DFT results

Calculations on the Co_Hf defect in monoclinic hafnium(IV) oxide (charge 0, spin 5/2, about C1 symmetry, nucleus: Hf with 7 O at 2.04 to 2.24 Å, 3.78 Å from the atom with the most spin) with hybrid DFT (HSE06) (remark: hardly checked against measurements for such a metal; a lower, rearranged state exists; the isotropic part lacks core polarization) yield an isotropic hyperfine coupling constant of ¹⁷⁷Hf of 4.73 MHz and a ¹⁷⁷Hf anisotropic hyperfine parameter b (A∥ = a + 2b) of 0.50 MHz.